Simulation summary

HSEsol predicts that bismuth at the titanium position in L12 TiRh3 (1 in 8) has a density of states within about 0.4 eV of the Fermi level of 0.540 states/eV per atom.

r2SCAN+rVV10 predicts that ScCu2Si (space group Cmcm) has a density of states within about 0.4 eV of the Fermi level of 0.410 states/eV per atom.

vdW-DF gives MgZrPdZn (space group F-43m) a density of states within about 0.4 eV of the Fermi level of 0.512 states/eV per atom.

HSE06 gives yttrium at the lanthanum position (18-fold site) in LaCo4B (space group P6/mmm) (1 in 6) (remark: doubtful: the cell isn't fully relaxed) a density of states within about 0.4 eV of the Fermi level of 0.344 states/eV per atom, a spin polarisation near the Fermi level of -6.51 %, a net spin moment of the cell of 37.78 μB and a largest spin moment on one atom of 2.030 μB.

r2SCAN predicts that B substituting for C in Ti4ZnGeC2 (space group P-6m2) (1 in 8) has a density of states within about 0.4 eV of the Fermi level of 0.481 states/eV per atom.

r2SCAN+D3(BJ) predicts that a neutral vacancy on the zirconium sublattice (site 4 of 4) in Zr4NbCN4 (space group R3m) (30-atom cell) has a density of states within about 0.4 eV of the Fermi level of 0.253 states/eV per atom.

SOGGA predicts that Hf5IrGa2 (space group Fmmm) has a density of states within about 0.4 eV of the Fermi level of 1.015 states/eV per atom.

vdW-DF2 gives iron at the nickel position (site 1 of 4) in Ti4Ni4Ge3Si (space group Pm) (1 in 8) a density of states within about 0.4 eV of the Fermi level of 0.676 states/eV per atom, a spin polarisation near the Fermi level of -3.91 %, a net spin moment of the cell of 1.028 μB and a largest spin moment on one atom of 0.868 μB.

PBEsol predicts that a neutral aluminum antisite on the gallium site in Ti2Mn2Rh2GaAl (space group P-4m2) (32-atom cell) has a density of states within about 0.4 eV of the Fermi level of 0.901 states/eV per atom, a spin polarisation near the Fermi level of -73.54 %, a net spin moment of the cell of 7.53 μB and a largest spin moment on one atom of 1.120 μB.

PBEsol+SOC predicts that L12 FePd3 (space group Pm-3m) has a density of states within about 0.4 eV of the Fermi level of 1.038 states/eV per atom, a largest spin moment on one atom of 3.247 μB and a largest orbital moment on one atom, in size of 0.073 μB. When it is measured, the ordered moment is 3 μB (Cu3Au (L1_2) type, ordered, for Fe, extrapolated to 0 K, neutron diffraction and magnetization).

rVV10 gives Hf3ZrS5Te3 (space group P3m1) a density of states within about 0.4 eV of the Fermi level of 0.255 states/eV per atom.

vdW-DF3-opt2 gives As substituting for Ge in SrRu2Ge2 (space group I4/mmm) (1 in 10) a density of states within about 0.4 eV of the Fermi level of 0.514 states/eV per atom.

r2SCAN predicts that MgHfBi (space group I4/mmm) has a density of states within about 0.4 eV of the Fermi level of 0.426 states/eV per atom.

PBEsol predicts that IrCo4Al5 (space group Cmmm) has a density of states within about 0.4 eV of the Fermi level of 0.454 states/eV per atom.

HSEsol predicts that Au substituting for Ni (next to 4 Mo and 8 Pt) in MoPt4Ni3 (space group C2/m) (1 in 12) has a density of states within about 0.4 eV of the Fermi level of 0.367 states/eV per atom, a spin polarisation near the Fermi level of 5.40 %, a net spin moment of the cell of 19.51 μB and a largest spin moment on one atom of 1.367 μB.

r2SCAN predicts that a neutral vacancy on the indium sublattice (site 4 of 4) in CaCu4In8 (space group C2/m) (26-atom cell) has a density of states within about 0.4 eV of the Fermi level of 0.322 states/eV per atom.